BaZrO3 with the perovskite structure, (111) epilayer with +2% biaxial strain, sp. gr. R-3c, pseudocubic a ≤ b ≤ c by PBEsol (remark: the same calculation in r2SCAN+rVV10 missed its lab check; r2SCAN+rVV10 missed a lab check of how strain shifts anatase's soft mode) → soft-mode share of the ionic permittivity along a 0.44, soft-mode share of the ionic permittivity along b 0.44